{"formula": "bare Cu(111) surface", "case": "inhibitor layer of trimethoxy(phenyl)silane (bound by SiPh(OMe)3 → SiC9H13O3* + ½ H2), grafting density 0.7 molecules/nm², 1.48 nm² simulation cell", "xc": "r²SCAN+rVV10", "remark": "this layer may not form", "mean length of the C-Cu bonds to the surface [Å]": 2.16, "mean length of the O-Cu bonds to the surface [Å]": 2.16, "mean Bader charge of a molecule's largest adsorbed fragment [e]": -0.39, "change in the cell's dipole moment from the uninhibited surface (positive if its positive end points outward) [e Å]": 0.99}